Simulation summary

Compound & Space group & System & Theory & Remark & Result \\
\hline
cubic boron arsenide & F-43m & carbon substituting for boron (C$_\text{B}$), optimal growth conditions for doping, C at 0 eV and B at -0.24 eV on a chemical-potential scale where the pure elements are 0 & r2SCAN with HSE06 band edges & not checked against measurements & E$_{f}$(q = +1, E$_{F}$ = E$_{VBM}$) 1.65 eV; E$_{f}$(q = 0, E$_{F}$ = E$_{VBM}$) 3.12 eV; formation energy with the Fermi level at midgap 2.56 eV \\
ferroelectric lithium niobate & - & aluminum substituting for lithium (Al$_\text{Li}$), optimal growth conditions for doping, Al at -2.98 eV and Li at -1.97 eV on a chemical-potential scale where the pure elements are 0 & r2SCAN with HSE06 band edges + a polaron self-interaction correction & not checked against measurements & E$_{f}$(q = +1, E$_{F}$ = E$_{VBM}$) -3.10 eV \\
cubic ceria & - & niobium substituting for cerium (Nb$_\text{Ce}$), optimal growth conditions for doping, Nb at -2.62 eV and Ce at -4.6 eV on a chemical-potential scale where the pure elements are 0 & r2SCAN with HSE06 band edges & not checked against measurements & E$_{f}$(q = +1, E$_{F}$ = E$_{VBM}$) -1.86 eV; formation energy with the Fermi level at midgap -0.04 eV \\
rutile (titanium dioxide) & - & phosphorus substituting for titanium (P$_\text{Ti}$), optimal growth conditions for doping, P at 0 eV and Ti at -3.14 eV on a chemical-potential scale where the pure elements are 0 & r2SCAN with HSE06 band edges & not checked against measurements & E$_{f}$(q = +1, E$_{F}$ = E$_{VBM}$) -0.84 eV; formation energy with the Fermi level at midgap 0.85 eV \\
rutile tin dioxide & - & phosphorus interstitial (P$_\text{i}$), optimal growth conditions for doping, P at -1.71 eV on a chemical-potential scale where the pure element is 0 & r2SCAN with HSE06 band edges & a lower state may be missing; an unsure finite-size correction; not checked against measurements & E$_{f}$(q = +5, E$_{F}$ = E$_{VBM}$) -7.66 eV; formation energy with the Fermi level at midgap -0.53 eV \\
rhombohedral molybdenum disulfide & - & chromium interstitial (Cr$_\text{i}$), optimal growth conditions for doping, Cr at -0.43 eV on a chemical-potential scale where the pure element is 0 & r2SCAN+rVV10 with HSE06 band edges & a lower state may be missing; the defect may not keep this charge in a larger cell; an unsure finite-size correction; not checked against measurements & E$_{f}$(q = +3, E$_{F}$ = E$_{VBM}$) 0.80 eV \\
3C-silicon carbide & - & indium substituting for silicon (In$_\text{Si}$), optimal growth conditions for doping, In at 0 eV and Si at -0.59 eV on a chemical-potential scale where the pure elements are 0 & r2SCAN with HSE06 band edges & not checked against measurements & E$_{f}$(q = 0, E$_{F}$ = E$_{VBM}$) 4.20 eV; E$_{f}$(q = -1, E$_{F}$ = E$_{VBM}$) 4.79 eV; formation energy with the Fermi level at midgap 3.68 eV \\
alpha-tin monoxide & P4/nmm & ruthenium interstitial (Ru$_\text{i}$), at Δμ(Ru) = 0 eV vs. the element & r2SCAN+rVV10 with HSE06 band edges & an unsure finite-size correction; a lower state may be missing; not checked against measurements & E$_{f}$(q = +2, E$_{F}$ = E$_{VBM}$) 2.88 eV; E$_{f}$(q = +1, E$_{F}$ = E$_{VBM}$) 3.04 eV; formation energy with the Fermi level at midgap 3.15 eV \\